Simulation summary

initially bare α-Al2O3(1-102), after replacing 6.6 O per nm² by S, reaction O(surface) + 1/2 S2(g) → S(surface) + 1/2 O2(g), 1.22 nm² surface cell | RPBE//r2SCAN+rVV10 (remark: not checked against measurements; a rebuilt layer, which a real surface needn't reach) | mean reaction energy (from zero up to this coverage): 2.00 eV
diamond(100)-(2×1), with one H on each dimer atom, after replacing 11.9 H per nm² by Br, reaction H(surface) + HBr(g) → Br(surface) + H2(g), 1.01 nm² surface cell | r2SCAN+rVV10 (remark: this method missed its lab check on metals; a rebuilt layer, which a real surface needn't reach) | mean reaction energy (from zero up to this coverage): 1.76 eV | mean reaction energy (from 7.9 per nm² up to this coverage): 3.73 eV
initially bare Ir(100), after adsorbing 0.9 F per nm², reaction HF(g) → F(surface) + 1/2 H2(g), 1.18 nm² cell | r2SCAN+rVV10 (remark: this method missed its lab check) | mean reaction energy (from zero up to this coverage): -0.16 eV
Br-substituted H/4H-SiC(0001) (one H atop each outermost Si, 6.1 H per nm² replaced), reaction H(surface) + HBr(g) → Br(surface) + H2(g), 0.98 nm² surface cell | RPA@PBEsol//r2SCAN+rVV10 (remark: r2SCAN+rVV10 missed its lab check on metals; on the hexagonally stacked one of this polytype's two terraces) | mean reaction energy (from zero up to this coverage): -0.72 eV